Calculated properties

| crystal | case | theory | remark | free energy of intermediate 1 (adduct) at 25 °C with respect to the separated reactants [kJ mol⁻¹] |
|---|---|---|---|---|
| aqueous cleavage of the Si-O bond of Si(OH)3-OH by HF2⁻ with NH4⁺ | associative reaction path, 1 M etchant as a preformed complex, 3 added explicit waters | DLPNO-CCSD(T)/CBS//B3LYP-D4 plus ωB97M-V/SMD solvation | this method missed its lab check | 29.8 |